Simulation summary

## α-cristobalite SiO<sub>2</sub>(101) slab with single (Q3) silanols at a coverage of 4.9 nm⁻², F atom (in C2F4; bonded to C; one of 4 alike) of reacted C2F4 (turned into C2HF4O (with OH from the slab, on Si)), at a coverage of 0.61/nm²
r2SCAN ΔSCF on r2SCAN+rVV10 geometries results
remark: its lab check passed, but had no case like this; other products may be lower
core-level F 1s binding energy (from the vacuum level of the adsorbate-free surface, calibrated to one measured line): 692.69 eV

## hydroxylated monoclinic HfO2(-111), with 2.3 terminal OH and 2.3 bridging OH per nm², F atom (bonded to Cl, and to Hf of the surface) of intact adsorbed ClF3, coverage 0.76 per nm²
PBEsol ΔSCF on r2SCAN+rVV10 geometries results
remark: its lab check passed, but had no case like this; partly dissociated, with a bond stretched by over 18%; at best metastable, as a reacted form is lower; less sure, as electrons probably drifted into a level that the hole pulls down
core-level F 1s binding energy (from the vacuum level of the adsorbate-free surface, calibrated to one measured line): 690.78 eV